First-principles data

Ba3Sr3As4P2 (space group P-62m)
functional: r2SCAN with spin–orbit coupling
remark: The undoped crystal's own electrons and holes change the coefficient by 10 μV/K or more up to 10¹⁸ per cm³ at 600 K and up to 10¹⁹ at 900 K, and the second set's often at heavier doping and lower temperature too. Those values, of which some even have their sign reversed, hang on the gap, and on giving electrons and holes the same relaxation time. r2SCAN usually makes a gap too narrow. HSE06 gives these bands a gap of 0.87 eV
thermoelectric power of the undoped crystal at room temperature with density-of-states scattering: -605 μV/K
thermoelectric power of the undoped crystal at 600 K with density-of-states scattering: -370 μV/K
thermoelectric power of the undoped crystal at 900 K with density-of-states scattering: -293 μV/K

monoclinic Rb₂Te₅ (space group C2/m, no. 12)
functional: HSE06 with spin–orbit coupling
thermoelectric power of the undoped crystal at 600 K with density-of-states scattering: 344 μV/K
thermoelectric power of the undoped crystal at 900 K with density-of-states scattering: 164 μV/K

tetragonal CaCu₂Si₂ (space group I4/mmm, no. 139)
functional: r2SCAN with spin–orbit coupling
remark: The undoped crystal's own electrons and holes change the coefficient by 10 μV/K or more up to 10²¹ per cm³ at 300 K, up to 10²¹ at 600 K and up to 10²¹ at 900 K, and the second set's often at heavier doping and lower temperature too. Those values hang on the overlap, and on giving electrons and holes the same relaxation time. r2SCAN can close a real gap
thermoelectric power of the undoped crystal at room temperature with density-of-states scattering: -1 μV/K
thermoelectric power of the undoped crystal at 600 K with density-of-states scattering: -2 μV/K
thermoelectric power of the undoped crystal at 900 K with density-of-states scattering: -4 μV/K

BaSrBi2O6 (space group P21)
functional: r2SCAN with spin–orbit coupling
remark: The undoped crystal's own electrons and holes change the coefficient by 10 μV/K or more up to 10¹⁸ per cm³ at 600 K and up to 10¹⁹ at 900 K, and the second set's often at heavier doping and lower temperature too. Those values, of which some even have their sign reversed, hang on the gap, and on giving electrons and holes the same relaxation time. r2SCAN usually makes a gap too narrow. HSE06 gives these bands a gap of 1.00 eV
thermoelectric power of the undoped crystal at 600 K with density-of-states scattering: -474 μV/K
thermoelectric power of the undoped crystal at 900 K with density-of-states scattering: -318 μV/K